Simulation summary

| formula | space group | case | theory | remark | result |
|---|---|---|---|---|---|
| YNbN2 | Pnma | (100) surface, 14.0 Å film | r2SCAN+SOC | - | mean density of states in a window of roughly ±0.2 eV centred on E_F 0.317 states/eV per atom |
| ordered Hf0.8Zr0.2C(110) surface | I4/mmm, tetragonal | 9.2 Å thick film | PBEsol | - | mean density of states in a window of roughly ±0.2 eV centred on E_F 0.165 states/eV per atom |
| WRu2Al | Fm-3m | (110) surface, 6.4 Å film | BLYP | - | mean density of states in a window of roughly ±0.2 eV centred on E_F 0.595 states/eV per atom |
| Ca2Rh2Zn | C2/c, monoclinic | - | HSE06 | - | mean density of states in a window of roughly ±0.2 eV centred on E_F 0.364 states/eV per atom |
| ZrCoSi(100) surface | Pnma, orthorhombic | 12.8 Å thick film | r2SCAN | - | mean density of states in a window of roughly ±0.2 eV centred on E_F 0.682 states/eV per atom |
| ScIr2Ga4 | R-3m, rhombohedral | - | HSE06 | - | mean density of states in a window of roughly ±0.2 eV centred on E_F 0.353 states/eV per atom |
| LaRhIn | P-62m | - | HSE06 | - | mean density of states in a window of roughly ±0.2 eV centred on E_F 0.593 states/eV per atom |
| MgPt2Al(100) surface | I4/mmm, tetragonal | 6.1 Å thick film | PBEsol | - | mean density of states in a window of roughly ±0.2 eV centred on E_F 0.444 states/eV per atom |
| Au3Cu2 | Immm, orthorhombic | - | HSE06 | - | mean density of states in a window of roughly ±0.2 eV centred on E_F 0.237 states/eV per atom |
| Sc2Co2Zn | Immm, orthorhombic | - | PBEsol | - | mean density of states in a window of roughly ±0.2 eV centred on E_F 0.762 states/eV per atom; G_VRH 40.85 GPa; E_Hill 110.4 GPa; Poisson's ratio (Voigt–Reuss–Hill average) 0.351; longitudinal sound speed in the polycrystalline material 5.443 km/s; isotropic aggregate V_S 2.606 km/s |
| TiTa2NbC4(110) surface | P4mm, tetragonal | 6.6 Å thick film | r2SCAN | doubtful | mean density of states in a window of roughly ±0.2 eV centred on E_F 0.232 states/eV per atom |
| ThCr2Si2-type BaRu2As2(101) surface | - | 7.8 Å thick film | r2SCAN | - | mean density of states in a window of roughly ±0.2 eV centred on E_F 0.781 states/eV per atom |
| La4Au2Ag3 | P-3m1, trigonal | - | r2SCAN+SOC | - | mean density of states in a window of roughly ±0.2 eV centred on E_F 0.736 states/eV per atom |
| BaRh2In | R-3m | (11-20) surface, 9.2 Å film | vdW-DF3-opt2 | - | mean density of states in a window of roughly ±0.2 eV centred on E_F 0.707 states/eV per atom |
| Sc6PAs5(010) surface | C2/m, monoclinic | 11.4 Å thick film | HISS | - | mean density of states in a window of roughly ±0.2 eV centred on E_F 0.087 states/eV per atom |
| Y3CoAl3Sn2(10-10) surface | P-62m, hexagonal | 6.2 Å thick film | PBEsol | doubtful | mean density of states in a window of roughly ±0.2 eV centred on E_F 0.755 states/eV per atom |
| Mg2Rh | P-62m | - | PBEsol | - | mean density of states in a window of roughly ±0.2 eV centred on E_F 0.354 states/eV per atom; G_VRH 36.61 GPa; E_Hill 96.19 GPa; C11 149.5 GPa; C12 69.23 GPa; C13 56.84 GPa |
| Ti2CrRh(110) surface | P4/mmm, tetragonal | 6.4 Å thick film | r2SCAN+rVV10 | - | mean density of states in a window of roughly ±0.2 eV centred on E_F 0.776 states/eV per atom; electron spin polarization in an energy window around E_F -51.30 %; maximum site-projected spin moment 3.115 μB |
| MgPtIn | - | (110) film, about 11 Å thick, with Ga for the outermost In | r2SCAN | - | mean density of states in a window of roughly ±0.2 eV centred on E_F 0.462 states/eV per atom |
| Fe7GaAl4(10-10) surface | P-3m1, trigonal | 3.5 Å thick film | mBEEF | - | mean density of states in a window of roughly ±0.2 eV centred on E_F 0.582 states/eV per atom; electron spin polarization in an energy window around E_F -23.93 %; maximum site-projected spin moment 2.768 μB |
| CsCl-type UAs(110) surface | - | 14.6 Å thick film | r2SCAN | - | mean density of states in a window of roughly ±0.2 eV centred on E_F 0.777 states/eV per atom; electron spin polarization in an energy window around E_F 81.87 %; maximum site-projected spin moment 2.809 μB |
| IrNiO4 | - | (001) film, about 10 Å thick (on the ordered crystal's own axes), with S for the outermost O | MS1 | doubtful: the cells may be in different spin or electronic states, so their differences needn't come from the stated change | mean density of states in a window of roughly ±0.2 eV centred on E_F 0.523 states/eV per atom |
| La2PdGa10 | - | film, in (101) orientation,, film thickness ~13 Å, plane indexed on the ordered lattice | PBEsol | - | mean density of states in a window of roughly ±0.2 eV centred on E_F 0.336 states/eV per atom |
| ScCo4Sn2Ge4 | I-42m | (001) surface, 8.3 Å film | PBEsol | - | mean density of states in a window of roughly ±0.2 eV centred on E_F 0.609 states/eV per atom |